PBEsol on HSE06 geometries predicts that a vacancy of Zn next to a vacancy of Zn in InGaZnO4 in P2/m (Ga and Zn ordered in rows, charge -1, spin 1/2, about C1 symmetry, nucleus: In with 6 O at 2.07 to 2.30 Å, 3.9 Å from the atom with the most spin) has a quadrupole coupling eQVzz/h of ¹¹⁵In of -233 MHz and a net spin on the atom (in its Voronoi cell) of 0.000 electrons.

PBEsol ΔSCF on r2SCAN+rVV10 geometries gives a C atom (in C11H20O2; bonded to 3 H and C; one of 6 alike) of reacted 2,2,6,6-tetramethyl-3,5-heptanedione (enol) (turned into C12H23O2 (with CH3 from the slab, on Si)) on am-SiO2 with a surface concentration of 4.1 Si-CH3 moieties per nm² (coverage 0.34 per nm²) (remark: not checked against measurements; one small patch, and a learned potential made the glass; other products may be lower) a core-level C 1s binding-energy shift (relative to C bonded to 3 H and C in gaseous Hthd, 1.54 Å from its heavy neighbour) of -1.12 eV.